DFT results

As$_2$Sr$_2$Zn (Cmc2$_1$) by r2SCAN+rVV10 → vibrational free energy (50 K) 23 meV/atom, vibrational free energy (100 K) 18 meV/atom, vibrational free energy (200 K) -6 meV/atom, vibrational free energy (298 K) -41 meV/atom, vibrational free energy (600 K) -193 meV/atom, vibrational free energy (1000 K) -454 meV/atom
NaBrO2·3H2O (P-1), electrons in the conduction band by r2SCAN + SOC → Seebeck coefficient at 600 K (doping 1e+18 per cm³) -714 μV/K, Seebeck coefficient at 600 K (doping 1e+19 per cm³) -516 μV/K, Seebeck coefficient at 600 K (doping 1e+20 per cm³) -318 μV/K, Seebeck coefficient at 600 K (doping 1e+21 per cm³) -130 μV/K
Ca$_3$Cr$_2$O$_{12}$Si$_3$ (Ia-3d) by HSE → electronic permittivity 3.38, refractive index 1.84, birefringence 0.000, reflectance below the gap 0.087, electronic polarisability 22.9 Å³ per formula unit; vs observed: refractive index = 1.87 (uvarovite, at 589 nm, cubic)
MgB2O4 (C2/c) by r²SCAN → rms displacement at 298 K (Mg, a) 0.069 Å, rms displacement at 298 K (Mg, b) 0.076 Å, rms displacement at 298 K (Mg, c) 0.066 Å, rms displacement at 298 K (B, a) 0.063 Å, rms displacement at 298 K (B, b) 0.063 Å, rms displacement at 298 K (B, c) 0.057 Å
LaY7O12 (C2/c), electrons by HSE06 + SOC → highest power factor over relaxation time (300 K) 2.9 ×10¹⁰ W/(m K² s), highest power factor over relaxation time (600 K) 7.2 ×10¹⁰ W/(m K² s), highest power factor over relaxation time (900 K) 11 ×10¹⁰ W/(m K² s)
CaO$_4$Sn$_2$ (Imma), free carriers (electrons) by HSE06 + SOC → highest power factor over relaxation time (300 K) 12 ×10¹⁰ W/(m K² s), highest power factor over relaxation time (600 K) 30 ×10¹⁰ W/(m K² s), highest power factor over relaxation time (900 K) 47 ×10¹⁰ W/(m K² s)
Cd$_4$SeTe$_3$ (P-43m), Te 3d5/2 photoelectron line by HSE → binding energy from the valence band top 568.76 eV
ZrMo2O8 (C2/c) by r²SCAN → strongest Raman line 1004 cm-1, strongest Raman line percent of area 18, strongest Raman line efficiency 430 ×10⁻⁹ per cm per sr, total Raman efficiency 2400 ×10⁻⁹ per cm per sr, mean electronic permittivity 4.55